rhombohedral Ba3BiN (R3m, #160) | r2SCAN+rVV10 | density 6.30 g/cm³ | cohesive energy 3.84 eV/atom
monoclinic RbIBr2 (rubidium dibromoiodide) (P2_1/m, #11) | r2SCAN+rVV10 | density 4.08 g/cm³ | energy above competing phases 39 meV/atom | cohesive energy 2.36 eV/atom; vs observed: RbIBr2 (orthorhombic, Pnma): density 3.84 g/cm³
BiTh2AsN2 (P-4m2) | r2SCAN+rVV10 | density 9.47 g/cm³ | cohesive energy 6.15 eV/atom | states at Fermi level 0.141 per eV per atom
orthorhombic K2GeAs2 (Ibam, #72) | r2SCAN+rVV10 | density 3.31 g/cm³ | energy above competing phases -25 meV/atom | cohesive energy 2.92 eV/atom
monoclinic CsRbCoH5 (P2_1/m, #11) | r²SCAN | density 3.42 g/cm³ | energy above competing phases 44 meV/atom | cohesive energy 2.43 eV/atom
orthorhombic Pd2HgPb2Bi (Fmm2, #42) | r²SCAN | density 12.58 g/cm³ | energy above competing phases 32 meV/atom | cohesive energy 2.95 eV/atom | states at Fermi level 0.37 per eV per atom
orthorhombic LiSr2NiN2 (Pmmm, #47) | r²SCAN | density 4.28 g/cm³
orthorhombic Ca2CdAs2 (Cmc2_1, #36) | r2SCAN+rVV10 | density 4.54 g/cm³ | energy above competing phases -51 meV/atom | cohesive energy 3.50 eV/atom
cryolite-type sodium hexafluoroscandate | r²SCAN | density 2.94 g/cm³ | cohesive energy 4.77 eV/atom; vs observed: density 2.87 g/cm³ (β, X-ray density, X-ray diffraction)
hexagonal InNbTe2 (P-6m2, #187) | vdW-DF3-opt2 | density 6.69 g/cm³ | energy above competing phases 58 meV/atom | states at Fermi level 0.55 per eV per atom
K2MoSe4 (P21/m) | r2SCAN+rVV10 | density 3.80 g/cm³ | energy above competing phases 11 meV/atom | cohesive energy 3.61 eV/atom
orthorhombic CaAl2 (Imma, #74) | r²SCAN | density 2.30 g/cm³ | energy above competing phases 33 meV/atom | cohesive energy 3.42 eV/atom | states at Fermi level 0.31 per eV per atom; vs observed: CaAl2 (Fd-3m): density 2.405 g/cm³ (X-ray density)